Relaxed structures from a DFT study of an Al vacancy near the interface of Si3N4 on the polar faces of Al0.25Ga0.75N

They can include metastable forms and reference structures, such as a clean host or a free molecule. Learned potentials proposed many of the starting structures, and made any amorphous part.

A periodic cell (Al19Ga55H21N146Si50, charge +3), relaxed in r2SCAN:
291
Lattice="11.4786 0 0 -0.4415 11.4701 0 -0.3003 -0.2072 23.7841" pbc="T T T"
N 0.819 0.903 0.015
H 7.296 10.208 0
N 0.038 6.647 0.532
N 1.487 0.331 0.706
N 9.148 4.448 0.665
N 6.944 1.988 0.76
N 3.781 2.712 0.805
N 0.721 3.605 0.777
N 6.065 5.039 0.761
N 2.111 8.896 0.806
N 10.518 9.658 0.819
N 4.297 11.072 0.759
N 3.084 5.771 0.922
N 8.264 7.401 0.901
N 5.185 8.027 0.89
N 7.416 10.381 0.992
Ga 10.12 7.738 1.34
Ga 6.565 0.276 1.448
Ga 8.481 2.776 1.415
Ga 5.635 3.239 1.404
Ga 10.954 4.822 1.416
Ga 1.781 6.992 1.379
Ga 3.668 0.985 1.548
Ga 2.463 4.082 1.453
Ga 7.795 5.619 1.451
Al 4.717 6.251 1.464
Ga 3.88 9.317 1.505
Al 0.751 9.9 1.517
Ga 6.891 8.577 1.57
Al 9.115 10.54 1.596
N 8.754 2.513 3.283
N 5.631 3.301 3.348
N 10.944 4.823 3.318
N 10.086 7.826 3.287
N 0.848 10.07 3.321
N 6.504 0.192 3.373
N 3.459 0.924 3.384
N 0.37 1.684 3.353
N 2.546 4.043 3.392
N 7.803 5.536 3.36
N 4.798 6.311 3.37
N 1.716 7.105 3.361
N 3.877 9.306 3.414
N 9.182 10.873 3.35
N 6.914 8.592 3.459
Al 3.013 5.803 3.945
Ga 1.631 0.462 4
Ga 10.135 1.24 3.951
Ga 6.952 1.995 3.997
Ga 3.859 2.775 4.023
Ga 0.778 3.438 3.955
Ga 9.201 4.301 4
Al 6.063 5.045 3.992
Ga -0.042 6.569 4.014
Ga 8.31 7.325 4.009
Al 5.185 8.046 4.043
Al 2.136 8.827 4.032
Ga 10.544 9.597 4.03
Ga 7.383 10.401 4.063
Ga 4.328 11.106 4.079
N 1.697 0.423 5.938
N 10.065 1.207 5.906
N 6.963 1.94 5.926
N 3.876 2.729 5.937
N 0.76 3.528 5.928
N 9.234 4.286 5.92
N 6.09 5.025 5.861
N 2.981 5.824 5.854
N -0.045 6.542 5.947
N 8.321 7.346 5.922
N 5.172 8.111 5.904
N 2.151 8.833 5.908
N 10.534 9.628 5.929
N 7.393 10.433 5.968
N 4.354 11.112 5.998
Ga 8.748 2.481 6.545
Ga 2.54 4.034 6.549
Al 10.977 4.78 6.545
Ga 7.854 5.541 6.526
Ga 4.753 6.298 6.544
Al 1.707 7.072 6.518
Ga 6.955 8.613 6.549
Al 6.526 0.199 6.583
Ga 3.441 0.949 6.612
Ga 0.367 1.723 6.574
Ga 5.647 3.249 6.567
Ga 10.1 7.843 6.574
Al 3.879 9.344 6.558
Ga 0.832 10.123 6.614
Ga 9.195 10.907 6.58
N 10.983 4.776 8.43
N 7.816 5.541 8.445
N 1.717 7.079 8.393
N 3.914 9.315 8.431
N 6.522 0.202 8.463
N 0.409 1.682 8.54
N 8.745 2.489 8.471
N 5.618 3.271 8.506
N 2.602 3.99 8.496
N 4.817 6.301 8.486
N 10.098 7.892 8.495
N 6.936 8.606 8.47
N 9.204 10.898 8.512
N 3.416 0.989 8.552
N 0.842 10.174 8.56
Ga 9.192 4.3 9.046
Ga 8.308 7.343 9.045
Ga 10.081 1.223 9.131
Ga 6.97 1.987 9.118
Al 3.888 2.747 9.132
Al 6.098 5.021 9.07
Ga 3.011 5.797 9.109
Ga -0.044 6.584 9.052
Al 5.213 8.075 9.054
Ga 2.15 8.834 9.142
Ga 7.42 10.392 9.107
Ga 4.296 11.118 9.099
Al 1.709 0.444 9.203
Ga 0.831 3.5 9.151
Ga 10.549 9.677 9.22
N 8.344 7.371 10.944
N 5.21 8.078 10.931
N 3.897 2.756 11.025
N 9.189 4.306 10.96
N 6.126 4.992 10.953
N 2.964 5.827 11.047
N -0.017 6.629 10.967
N 4.252 11.037 11.027
N 1.687 0.451 11.132
N 10.065 1.287 11.067
N 7.031 1.969 11.076
N 0.813 3.485 11.144
N 2.182 8.786 11.094
N 7.428 10.398 11.053
N 10.556 9.744 11.224
Ga 10.961 4.854 11.536
Ga 6.463 0.152 11.592
Al 8.779 2.572 11.582
Ga 5.668 3.225 11.645
Ga 7.855 5.61 11.595
Ga 4.781 6.264 11.562
Ga 10.102 7.889 11.617
Ga 6.983 8.588 11.577
Al 3.928 9.255 11.628
Ga 3.482 0.963 11.732
Al 0.342 1.704 11.677
Al 1.672 7.053 11.689
Ga 2.596 4.049 11.796
Ga 9.125 11.016 11.764
Ga 0.946 10.1 11.868
H 3.815 1.151 13.319
H 0.192 1.545 13.259
N 6.083 -0.03 13.416
N 8.925 2.949 13.383
N 10.796 5.182 13.466
N 8.075 5.769 13.507
N 5.012 6.106 13.452
N 10.01 7.804 13.511
N 6.993 8.284 13.464
N 1.408 7.129 13.565
N 4.076 8.676 13.568
N 5.573 3.145 13.724
N 2.942 4.278 13.671
N 9.011 -0.007 13.787
N 1.626 9.813 13.789
H 6.545 3.392 13.946
H -0.013 4.519 13.876
Si 9.141 4.56 13.939
Si 8.407 7.408 14.005
Si 5.503 7.608 14.043
H 4.274 9.615 13.953
Si -0.201 6.819 14.118
Si 4.556 4.657 14.203
H 0.431 2.69 14.296
Si 2.406 8.322 14.31
H 9.317 10.969 14.326
Si 5.577 1.328 14.404
Si 8.811 1.716 14.541
Si 6.951 11.174 14.469
N 7.237 1.376 15.12
N 0.554 3.374 15.059
Si 2.18 3.895 15.138
Si 0.957 10.609 15.06
N 1.578 0.816 15.306
N 10.717 10.657 15.437
N 9.192 4.323 15.614
N 10.071 1.828 15.74
N 3.394 2.757 15.722
N 8.481 7.852 15.716
N 4.664 0.465 15.764
N 5.702 7.651 15.759
N 6.604 10.179 15.79
N 4.727 4.862 15.934
N -0.373 6.76 15.879
Si -0.063 0.837 15.981
Si 10.586 3.442 16.036
N 2.817 8.046 16.017
Si 3.051 1.187 16.121
H 9.029 5.125 16.205
N 1.958 5.23 16.293
Si 7.049 8.588 16.276
Si 9.827 7.587 16.733
Si 4.39 7.944 16.747
N 1.308 10.062 16.73
Si 4.585 3.369 16.818
Si 5.279 10.875 16.754
H 6.449 2.059 16.88
Si 0.508 5.742 17.017
Si 3.476 5.412 17.052
Si -0.355 10.224 17.058
Si 2.524 9.183 17.424
N 4.261 9.592 17.386
N 11.028 4.135 17.519
N 5.749 2.387 17.556
N -0.133 0.385 17.718
H 6.816 6.076 17.719
N 2.612 1.372 17.77
N 10.339 8.944 17.753
N 6.889 0.144 18.011
N 9.422 6.457 17.954
N 4.081 6.722 17.959
N 7.111 8.772 17.997
N 3.571 4.031 18.064
H 2.091 0.622 18.193
N 0.623 6.745 18.451
Si 7.95 6.041 18.654
Si 7.403 10.372 18.681
Si 2.724 2.762 18.75
Si 5.956 1.309 18.975
H 8.572 2.17 18.956
Si 10.04 3.945 18.953
Si 10.439 0.641 19.104
N 8.354 4.462 19.215
Si 10.587 6.539 19.23
N 2.131 8.861 19.176
N 9.025 10.684 19.305
N 9.507 2.167 19.371
Si 10.164 9.313 19.453
Si 6.533 8.157 19.559
Si 4.287 6.327 19.669
N 5.041 -0.032 19.808
N 1.366 3.091 19.794
Si 1.626 7.292 19.787
N 3.831 2.316 19.974
N 5.431 4.95 20.044
N 10.937 5.009 19.953
N 2.59 5.896 20.139
N 7.528 6.903 20.124
N 4.93 7.97 20.126
N 6.693 9.794 20.15
N 6.423 2.528 20.219
N 9.934 7.811 20.165
N 2.203 0.328 20.33
Si 7.072 4.133 20.289
N 0.013 9.918 20.427
Si 1.761 10.076 20.402
Si 1.165 4.699 20.453
Si 3.824 0.756 20.629
Si 4.899 3.397 20.596
Si 4.841 9.775 20.633
N 11.108 0.981 20.739
Si 1.209 1.64 20.796
H -0.357 10.721 20.943
Si 9.65 1.661 21.341
Si 8.728 7.45 21.322
N 0.726 7.392 21.427
H 0.177 8.25 21.381
N 3.194 9.901 21.52
Si 7.332 10.198 21.71
N 8.462 0.46 21.872
N 7.315 4.383 22.035
N 0.778 4.827 22.154
N 9.544 6.081 22.227
N 8.288 8.864 22.173
N 4.067 0.958 22.33
H 7.694 0.984 22.31
N 10.038 3.067 22.276
N 4.495 3.67 22.26
N 5.608 10.234 22.253
N 1.659 2.287 22.356
H 5.421 6.191 22.412
Si -0.145 6.249 22.489
Si 8.919 4.467 22.663
Si 5.73 4.797 22.782
Si 4.094 10.852 22.773
Si 3.42 2.437 22.855
Si 0.353 3.355 22.893
H 1.871 8.637 23.568
H 10.056 9.421 23.583
H 7.913 7.346 23.673
H 4.919 7.861 23.653

A periodic cell (Al19Ga55H21N146Si50, charge +3), relaxed in r2SCAN:
291
Lattice="11.4786 0 0 -0.4415 11.4701 0 -0.3003 -0.2072 23.7841" pbc="T T T"
H 7.334 10.298 0.007
N 0.044 6.694 0.526
N 9.191 4.424 0.684
N 7.086 2.008 0.828
N 3.843 2.749 0.81
N 0.754 3.645 0.822
N 6.086 5.054 0.757
N 2.094 9.012 0.818
N 10.513 9.692 0.808
N 4.325 11.097 0.758
N 3.103 5.847 0.931
N 8.272 7.388 0.897
N 5.218 8.074 0.895
N 7.486 10.43 1
N 10.394 1.209 1.287
Ga 10.104 7.814 1.315
Ga 6.622 0.305 1.445
Ga 8.796 2.59 1.421
Ga 5.757 3.241 1.392
Ga 2.508 4.136 1.405
Ga 10.973 4.893 1.381
Ga 7.834 5.585 1.441
Al 4.756 6.29 1.45
Ga 1.777 7.056 1.359
Ga 3.737 1.029 1.527
Ga 6.956 8.636 1.545
Ga 3.894 9.349 1.498
Al 0.694 9.979 1.531
Al 9.222 10.875 1.475
N -0.007 1.021 1.946
N 0.263 1.604 3.16
N 5.618 3.322 3.345
N 10.912 4.86 3.304
N 10.074 7.85 3.279
N 0.828 10.086 3.34
N 9.144 10.89 3.347
N 6.489 0.213 3.379
N 3.435 0.947 3.357
N 8.719 2.551 3.384
N 2.529 4.054 3.365
N 7.795 5.555 3.36
N 4.794 6.328 3.365
N 1.703 7.127 3.35
N 6.904 8.606 3.444
N 3.865 9.323 3.412
Ga 0.759 3.594 3.921
Al 3.012 5.834 3.917
Ga 1.677 0.413 3.988
Ga 6.926 2.026 4
Ga 3.859 2.803 4.003
Ga 9.163 4.327 4.015
Al 6.058 5.064 3.983
Ga -0.063 6.617 4.002
Ga 8.294 7.343 3.991
Al 5.183 8.063 4.027
Al 2.128 8.838 4.024
Ga 10.482 9.621 4.015
Ga 7.372 10.399 4.04
Ga 9.921 1.215 4.056
Ga 4.33 11.114 4.068
N 2.964 5.834 5.833
N 1.663 0.457 5.896
N 10.064 1.218 5.944
N 6.945 1.951 5.939
N 3.861 2.742 5.918
N 0.732 3.514 5.863
N 9.22 4.309 5.937
N 6.077 5.038 5.858
N -0.055 6.551 5.937
N 8.308 7.361 5.914
N 5.158 8.125 5.894
N 2.136 8.85 5.902
N 10.515 9.64 5.923
N 7.377 10.447 5.962
N 4.332 11.128 5.989
Ga 2.532 4.045 6.527
Al 10.956 4.795 6.535
Ga 7.836 5.564 6.529
Ga 4.741 6.311 6.533
Al 1.695 7.085 6.508
Ga 6.941 8.627 6.542
Al 6.511 0.209 6.581
Ga 3.431 0.966 6.598
Ga 0.355 1.737 6.595
Ga 8.718 2.512 6.559
Ga 5.634 3.265 6.566
Ga 10.085 7.851 6.569
Al 3.868 9.355 6.551
Ga 0.81 10.13 6.598
Ga 9.173 10.893 6.596
N 10.982 4.777 8.417
N 7.804 5.55 8.447
N 1.708 7.087 8.384
N 3.904 9.322 8.423
N 6.508 0.207 8.461
N 3.398 0.995 8.535
N 0.399 1.692 8.537
N 8.733 2.496 8.478
N 5.602 3.28 8.503
N 2.584 3.995 8.473
N 4.804 6.308 8.477
N 10.089 7.897 8.491
N 6.925 8.613 8.466
N 0.831 10.186 8.542
N 9.19 10.903 8.52
Ga 9.184 4.31 9.046
Ga -0.052 6.589 9.047
Ga 8.297 7.351 9.046
Ga 10.066 1.228 9.136
Ga 6.953 1.992 9.12
Al 3.874 2.753 9.125
Al 6.086 5.028 9.071
Ga 3.001 5.803 9.102
Al 5.202 8.08 9.052
Ga 2.141 8.842 9.135
Ga 7.402 10.396 9.113
Ga 4.284 11.124 9.097
Al 1.699 0.448 9.202
Ga 0.824 3.51 9.158
Ga 10.541 9.68 9.222
N 8.337 7.373 10.943
N 5.202 8.079 10.928
N 3.885 2.757 11.014
N 9.184 4.309 10.958
N 6.118 4.992 10.953
N 2.956 5.826 11.04
N -0.023 6.629 10.96
N 4.242 11.041 11.023
N 1.673 0.449 11.12
N 10.057 1.288 11.066
N 7.022 1.973 11.075
N 0.807 3.485 11.141
N 2.174 8.789 11.086
N 7.418 10.401 11.057
N 10.55 9.744 11.222
Ga 10.955 4.856 11.54
Ga 6.452 0.157 11.597
Al 8.771 2.575 11.583
Ga 5.655 3.224 11.645
Ga 7.848 5.611 11.599
Ga 4.773 6.265 11.564
Ga 10.096 7.888 11.619
Ga 6.976 8.588 11.58
Al 3.921 9.257 11.628
Ga 3.466 0.964 11.735
Al 0.335 1.703 11.677
Al 1.666 7.054 11.685
Ga 2.592 4.05 11.8
Ga 9.117 11.016 11.77
Ga 0.941 10.1 11.873
H 3.749 1.133 13.31
H 0.192 1.535 13.257
N 6.082 -0.018 13.422
N 8.925 2.945 13.383
N 10.796 5.178 13.465
N 8.075 5.763 13.508
N 5.009 6.103 13.453
N 10.01 7.798 13.51
N 6.993 8.278 13.464
N 1.407 7.126 13.56
N 4.075 8.674 13.565
N 5.573 3.137 13.725
N 2.945 4.272 13.67
N 9.015 -0.014 13.785
N 1.622 9.808 13.788
H 6.547 3.389 13.938
H -0.013 4.514 13.879
Si 9.142 4.556 13.944
Si 8.408 7.403 14.01
Si 5.503 7.605 14.047
H 4.271 9.612 13.956
Si -0.199 6.814 14.12
Si 4.557 4.652 14.209
H 0.436 2.68 14.298
Si 2.406 8.317 14.313
H 9.321 10.961 14.327
Si 5.6 1.333 14.431
Si 8.822 1.711 14.544
Si 6.954 11.168 14.472
N 7.252 1.371 15.13
N 0.557 3.372 15.053
Si 2.183 3.888 15.139
Si 0.956 10.601 15.065
N 1.579 0.808 15.311
N 10.717 10.647 15.442
N 9.199 4.315 15.616
N 10.081 1.82 15.74
N 3.398 2.748 15.72
N 8.484 7.843 15.718
N 4.673 0.463 15.77
N 5.706 7.644 15.76
N 6.607 10.171 15.789
N 4.728 4.852 15.938
N -0.369 6.751 15.879
Si -0.061 0.825 15.994
Si 10.594 3.435 16.04
N 2.821 8.037 16.015
Si 3.052 1.181 16.127
H 9.033 5.112 16.215
N 1.962 5.225 16.287
Si 7.053 8.58 16.281
Si 9.831 7.575 16.738
Si 4.393 7.934 16.75
N 1.311 10.049 16.731
Si 4.583 3.36 16.827
Si 5.287 10.867 16.763
H 6.462 2.064 16.898
Si 0.514 5.732 17.019
Si 3.475 5.402 17.057
Si -0.352 10.211 17.065
Si 2.528 9.173 17.43
N 4.264 9.583 17.384
N 11.041 4.121 17.523
N 5.75 2.381 17.565
N -0.129 0.37 17.726
H 6.833 6.055 17.717
N 2.609 1.363 17.773
N 10.344 8.929 17.757
N 6.895 0.134 18.015
N 9.435 6.439 17.955
N 4.083 6.712 17.962
N 7.117 8.763 17.998
N 3.562 4.02 18.066
H 2.091 0.612 18.198
N 0.635 6.734 18.45
Si 7.963 6.019 18.657
Si 7.411 10.362 18.689
Si 2.726 2.747 18.764
Si 5.958 1.299 18.986
H 8.593 2.153 18.968
Si 10.059 3.924 18.966
Si 10.454 0.626 19.122
N 8.373 4.445 19.221
Si 10.602 6.52 19.233
N 2.143 8.848 19.18
N 9.035 10.668 19.311
N 9.529 2.152 19.381
Si 10.174 9.296 19.461
Si 6.546 8.141 19.562
Si 4.299 6.31 19.674
N 5.051 -0.055 19.81
N 1.386 3.066 19.83
Si 1.639 7.274 19.79
N 3.866 2.296 19.955
N 5.449 4.934 20.04
N 10.959 4.992 19.959
N 2.603 5.878 20.145
N 7.541 6.886 20.122
N 4.942 7.953 20.128
N 6.442 2.513 20.228
N 9.947 7.79 20.168
N 6.702 9.776 20.153
N 2.22 0.316 20.343
Si 7.093 4.115 20.3
N 0.027 9.9 20.429
Si 1.775 10.064 20.412
Si 1.18 4.674 20.478
Si 3.842 0.745 20.631
Si 4.915 3.385 20.599
Si 4.853 9.756 20.64
N 11.121 0.953 20.758
Si 1.223 1.615 20.845
H -0.345 10.696 20.955
Si 8.742 7.424 21.325
Si 9.668 1.628 21.373
N 0.74 7.37 21.424
H 0.19 8.229 21.381
N 3.207 9.887 21.531
Si 7.346 10.173 21.714
N 8.465 0.434 21.868
N 7.332 4.37 22.044
N 0.788 4.799 22.178
N 9.559 6.054 22.228
N 8.3 8.839 22.169
N 4.112 0.961 22.325
H 7.703 0.958 22.317
N 10.057 3.035 22.303
N 4.499 3.668 22.255
N 5.622 10.212 22.259
N 1.665 2.226 22.415
H 5.434 6.185 22.403
Si -0.133 6.232 22.487
Si 8.939 4.437 22.685
Si 5.743 4.792 22.778
Si 4.117 10.851 22.768
Si 3.427 2.423 22.86
Si 0.38 3.317 22.935
H 1.843 8.753 23.579
H 10.068 9.452 23.572
H 7.914 7.323 23.669
H 4.944 7.909 23.657

A periodic cell (Al19Ga55H21N146Si50, charge +2, net moment 1 μB), relaxed in r2SCAN:
291
Lattice="11.4786 0 0 -0.4415 11.4701 0 -0.3003 -0.2072 23.7841" pbc="T T T"
H 7.412 10.209 0.017
N 11.089 1.161 0.287
N 0.033 6.675 0.53
N 9.162 4.428 0.657
N 10.06 1.096 0.849
N 6.963 1.987 0.78
N 3.797 2.725 0.813
N 0.737 3.65 0.799
N 6.069 5.038 0.764
N 2.116 8.929 0.801
N 10.507 9.669 0.849
N 4.285 11.076 0.753
N 3.1 5.793 0.927
N 8.26 7.374 0.906
N 5.205 8.042 0.904
N 7.457 10.38 1.014
Ga 8.643 2.62 1.335
Ga 10.094 7.771 1.34
Ga 6.591 0.271 1.43
Ga 5.684 3.229 1.407
Ga 10.95 4.844 1.415
Ga 1.779 6.992 1.373
Ga 2.478 4.095 1.453
Ga 7.814 5.575 1.452
Al 4.738 6.263 1.467
Ga 3.892 9.325 1.506
Al 0.714 9.823 1.548
Ga 3.705 1.01 1.557
Ga 6.932 8.6 1.572
Al 9.177 10.788 1.56
N 8.763 2.506 3.289
N 10.944 4.829 3.323
N 10.091 7.827 3.294
N 0.849 10.076 3.329
N 6.512 0.188 3.368
N 3.466 0.929 3.387
N 0.373 1.693 3.392
N 5.638 3.304 3.356
N 2.553 4.053 3.397
N 7.809 5.533 3.366
N 4.805 6.315 3.376
N 1.717 7.115 3.36
N 3.881 9.309 3.418
N 9.188 10.877 3.379
N 6.921 8.591 3.466
Al 3.02 5.812 3.94
Ga 1.635 0.471 3.995
Ga 10.13 1.243 3.973
Ga 6.978 2 3.975
Ga 3.869 2.787 4.02
Ga 0.781 3.448 3.95
Ga 9.196 4.28 3.987
Al 6.071 5.046 3.99
Ga -0.046 6.573 4.011
Ga 8.313 7.321 4.003
Al 5.196 8.05 4.039
Al 2.142 8.832 4.034
Ga 10.517 9.608 4.027
Ga 7.405 10.401 4.052
Ga 4.345 11.109 4.074
N 1.706 0.423 5.942
N 10.071 1.21 5.933
N 6.967 1.94 5.922
N 3.88 2.733 5.939
N 0.766 3.536 5.934
N 9.238 4.288 5.921
N 6.093 5.028 5.864
N 2.985 5.83 5.854
N 8.325 7.347 5.925
N 5.175 8.114 5.905
N 2.155 8.836 5.911
N 10.539 9.629 5.934
N -0.041 6.545 5.95
N 7.397 10.434 5.97
N 4.359 11.114 5.998
Ga 8.749 2.484 6.542
Ga 2.543 4.038 6.543
Al 10.978 4.782 6.54
Ga 7.86 5.541 6.52
Ga 4.757 6.301 6.538
Al 1.71 7.075 6.514
Ga 6.96 8.617 6.541
Al 6.533 0.202 6.575
Ga 3.447 0.951 6.606
Ga 0.374 1.728 6.566
Ga 5.654 3.248 6.558
Ga 10.104 7.845 6.57
Al 3.884 9.347 6.554
Ga 0.834 10.126 6.609
Ga 9.198 10.907 6.579
N 10.985 4.779 8.431
N 7.817 5.543 8.445
N 1.719 7.082 8.393
N 3.916 9.317 8.43
N 6.524 0.203 8.461
N 0.413 1.685 8.542
N 8.745 2.491 8.475
N 5.62 3.273 8.504
N 2.606 3.993 8.496
N 4.819 6.303 8.486
N 10.1 7.893 8.496
N 6.938 8.607 8.469
N 9.205 10.898 8.517
N 3.419 0.991 8.552
N 0.844 10.176 8.562
Ga 9.193 4.302 9.042
Ga -0.043 6.585 9.048
Ga 8.309 7.344 9.039
Al 5.215 8.076 9.049
Ga 10.083 1.225 9.124
Ga 6.971 1.988 9.114
Al 3.891 2.749 9.127
Ga 0.833 3.502 9.145
Al 6.1 5.022 9.065
Ga 3.013 5.799 9.105
Ga 2.152 8.836 9.138
Ga 7.42 10.393 9.102
Ga 4.299 11.12 9.094
Al 1.711 0.446 9.198
Ga 10.551 9.677 9.216
N 8.344 7.372 10.941
N 5.21 8.079 10.928
N 3.897 2.758 11.022
N 9.189 4.308 10.959
N 6.126 4.992 10.951
N 2.963 5.829 11.046
N -0.017 6.63 10.965
N 4.252 11.038 11.024
N 1.687 0.452 11.129
N 10.065 1.288 11.064
N 7.03 1.97 11.076
N 0.813 3.486 11.142
N 2.182 8.787 11.092
N 7.427 10.399 11.053
N 10.557 9.745 11.225
Ga 10.962 4.854 11.532
Ga 6.462 0.153 11.591
Al 8.779 2.573 11.577
Ga 5.668 3.226 11.642
Ga 7.855 5.611 11.591
Ga 4.781 6.264 11.558
Ga 10.101 7.89 11.614
Ga 6.983 8.588 11.573
Al 3.928 9.255 11.624
Ga 3.482 0.964 11.727
Al 0.342 1.705 11.671
Al 1.671 7.054 11.686
Ga 2.595 4.05 11.792
Ga 9.125 11.017 11.759
Ga 0.947 10.101 11.865
H 3.809 1.152 13.316
H 0.192 1.544 13.253
N 6.079 -0.028 13.415
N 8.923 2.949 13.379
N 10.793 5.182 13.462
N 8.073 5.768 13.504
N 5.009 6.105 13.45
N 10.006 7.803 13.508
N 6.989 8.281 13.461
N 1.404 7.13 13.562
N 4.073 8.675 13.564
N 5.569 3.146 13.723
N 2.937 4.279 13.668
N 9.007 -0.007 13.785
N 1.624 9.813 13.787
H 6.54 3.393 13.946
H -0.016 4.519 13.874
Si 9.139 4.559 13.936
Si 8.404 7.408 14.004
Si 5.5 7.608 14.042
H 4.271 9.614 13.951
Si -0.205 6.819 14.117
Si 4.551 4.657 14.203
H 0.428 2.686 14.292
Si 2.403 8.322 14.309
H 9.314 10.969 14.324
Si 5.573 1.329 14.406
Si 8.808 1.716 14.538
Si 6.947 11.175 14.469
N 7.235 1.378 15.117
N 0.549 3.373 15.052
Si 2.175 3.896 15.134
Si 0.953 10.607 15.058
N 1.573 0.814 15.301
N 10.713 10.654 15.432
N 9.189 4.32 15.61
N 10.07 1.826 15.736
N 3.388 2.755 15.715
N 8.475 7.851 15.713
N 4.659 0.465 15.763
N 5.697 7.651 15.756
N 6.598 10.179 15.787
N 4.717 4.861 15.933
N -0.38 6.757 15.876
Si -0.068 0.833 15.982
Si 10.584 3.441 16.033
N 2.813 8.043 16.013
Si 3.043 1.187 16.121
H 9.026 5.12 16.205
N 1.949 5.232 16.284
Si 7.043 8.587 16.276
Si 9.82 7.584 16.733
Si 4.384 7.941 16.746
N 1.304 10.057 16.725
Si 4.572 3.368 16.82
Si 5.274 10.875 16.758
H 6.443 2.066 16.886
Si 0.501 5.739 17.017
Si 3.464 5.411 17.052
Si -0.36 10.22 17.056
Si 2.518 9.179 17.427
N 4.254 9.59 17.38
N 11.025 4.136 17.514
N 5.737 2.389 17.556
N -0.138 0.379 17.713
H 6.816 6.074 17.719
N 10.334 8.94 17.747
N 2.597 1.374 17.765
N 6.876 0.146 18.009
N 9.418 6.452 17.952
N 4.072 6.72 17.957
N 7.103 8.771 17.993
N 3.551 4.029 18.058
H 2.083 0.623 18.195
N 0.619 6.746 18.445
Si 7.946 6.038 18.658
Si 7.393 10.373 18.68
Si 2.712 2.759 18.757
H 8.574 2.168 18.927
Si 5.937 1.312 18.981
Si 10.037 3.942 18.953
Si 10.437 0.64 19.103
N 8.35 4.461 19.217
Si 10.584 6.536 19.231
N 2.123 8.859 19.173
N 9.507 2.168 19.345
N 9.018 10.682 19.289
Si 10.156 9.312 19.45
Si 6.525 8.155 19.558
Si 4.28 6.321 19.671
N 5.027 -0.041 19.8
N 1.365 3.081 19.808
Si 1.62 7.287 19.788
N 3.847 2.308 19.95
N 10.937 5.006 19.947
N 5.423 4.945 20.037
N 2.584 5.891 20.137
N 7.523 6.905 20.122
N 4.921 7.964 20.121
N 6.679 9.79 20.141
N 6.421 2.527 20.221
N 9.927 7.81 20.159
N 2.198 0.329 20.328
Si 7.068 4.131 20.295
N 0.006 9.918 20.418
Si 1.754 10.078 20.403
Si 1.157 4.685 20.469
Si 3.819 0.756 20.628
Si 4.893 3.395 20.604
Si 4.828 9.771 20.633
N 11.095 0.978 20.735
Si 1.202 1.631 20.831
H -0.367 10.712 20.946
Si 9.633 1.666 21.328
Si 8.725 7.455 21.325
N 0.72 7.383 21.42
H 0.169 8.24 21.378
N 3.182 9.896 21.518
Si 7.314 10.207 21.701
N 8.414 0.473 21.8
N 7.308 4.389 22.036
H 7.64 0.999 22.225
N 10.024 3.08 22.244
N 0.767 4.811 22.164
N 9.539 6.085 22.223
N 8.279 8.877 22.157
N 5.594 10.229 22.245
N 4.083 0.964 22.32
N 4.479 3.667 22.259
N 1.654 2.252 22.385
H 5.404 6.18 22.415
Si -0.15 6.241 22.495
Si 8.918 4.463 22.665
Si 5.72 4.788 22.791
Si 4.086 10.855 22.769
Si 3.397 2.423 22.864
Si 0.362 3.324 22.921
H 1.866 8.667 23.563
H 10.075 9.457 23.611
H 7.905 7.303 23.678
H 4.941 7.877 23.667
